| Compound | Symmetry | Case | Theory | Remark | Result |
|---|---|---|---|---|---|
| alpha-Al2O3 | R-3c | interstitial Cr | HSE06 | - | nearest-neighbour Cr–O distance, charge state +2 1.98 angstrom; nearest-neighbour Cr–O distance, charge state +1 2.04 angstrom; nearest-neighbour Cr–O distance, charge state 0 2.10 angstrom |
| ZnO (P63mc) with F on 6.25% of the O sites (2.6×10²¹ cm⁻³) | - | periodic array of neutral dopants, at the undoped r2SCAN lattice, no spin-orbit coupling | HSE06 on r2SCAN geometries | not checked against measurements | VBM shift upon doping, with host-core alignment -0.037 eV; fraction of spectral weight preserved at the valence band edge 84 %; VBM weight on F 0.1 %; host-core-aligned shift of the conduction band minimum (CBM) with doping -0.424 eV; spectral weight retained by the conduction band edge 98 %; percentage contribution of fluorine to the conduction band minimum (CBM) 1.7 % |
| a single Mo adatom on Cu(111) with Pb in a quarter of its top layer | - | - | r2SCAN+rVV10 | this method missed its lab check on metal adatoms; the adatom is metastable, as it's lower once it enters or rearranges the surface; functionals disagree on its spin; the added element's arrangement is assumed | adatom adsorption energy, E_ads = E(slab+atom) − E(slab) − E(atom) -2.743 eV |
| ZB InP | - | vacancy on the In sublattice (V_In), μ_tot(q = 0) = 1 μB, μ_tot(q = -1) = 2 μB, q = 0 in a metastable atomic configuration | r2SCAN | the same atoms are lower as another defect; may be a broken-symmetry spin state; the spin is unsure; such values missed their lab check | effective phonon energy at charge 0, 0/-1 configuration coordinate 9 meV; structural relaxation energy of the q = -1 state from the atomic positions of the q = 0 state 0.16 eV; electron–phonon coupling strength (Huang–Rhys factor) in charge state -1, from the geometry of charge state 0 13; effective phonon energy at charge -1, 0/-1 configuration coordinate 11 meV; free-to-bound emission linewidth at 0 K (electron capture in charge state 0) 0.10 eV |